First-principles data

1. BiSb3Te6 [Pm], -1% strain applied along the [010] axis: PBE+D3(BJ) a 7.476 Å, b 4.256 Å, length of lattice vector c 10.35 Å, calculated density 6.970 g/cm^3, nearest-neighbor distance averaged over all atoms 3.028 Å, smallest first-neighbour distance of antimony 2.978 Å
2. ordered In0.5Ga0.5Se, atomically thin sheet, +0.75% equibiaxial in-plane strain: PBEsol energy relative to the unstrained structure 0.691 meV/atom, average in-plane stress σ2D (+ tensile, − compressive) 0.586 N/m
3. PbLa3 [Pm-3m]: LDA density of electronic states g(E) within roughly 0.2 eV on either side of the Fermi level 1.228 states/eV per atom, GH 23.92 GPa, E_VRH 61.61 GPa, elastic stiffness c11 69.73 GPa, elastic stiffness c12 37.67 GPa, elastic stiffness c44 31.29 GPa
4. Tl2Ni3CrSe4 [P-4m2]: rev-vdW-DF2 density of electronic states g(E) within roughly 0.2 eV on either side of the Fermi level 0.947 states/eV per atom, spin polarization near EF 35.74 %, largest local spin magnetic moment μ_spin 2.655 μ_B
5. AlGa3InSbAs4 [Cm]: MACE-MPA-0 (machine-learned potential) GH 26.82 GPa, E_VRH 69.33 GPa, ν (Hill average) 0.292, hardness (Vickers, empirical estimate) 4.050 GPa, longitudinal sound velocity vl (polycrystalline) 4.306 km s⁻¹, aggregate shear-wave velocity VS 2.332 km s⁻¹
6. PtCo3Si4 [R3]: PET-OMat-S (machine-learned potential) volume 12 Å3/atom
7. FeNi [P4/nmm], (110)-plane biaxial strain: -2%: PBE (remark: doubtful) smallest first-neighbour distance of iron 2.463 Å
8. CsCl-type RuSi [Pm-3m], -4.5% uniaxial strain along [001]: PBEsol (remark: doubtful) density of electronic states g(E) within roughly 0.2 eV on either side of the Fermi level 0.122 states/eV per atom